Calculations on rhombohedral Li(O2)4 [R-3m, no. 166] with r2SCAN+rVV10 yield a bulk modulus B0 of 23 GPa.
With DFT-r2SCAN, we obtain for tetragonal Zr2AuGe2 [P4/mbm, no. 127] a bulk modulus B0 of 137 GPa.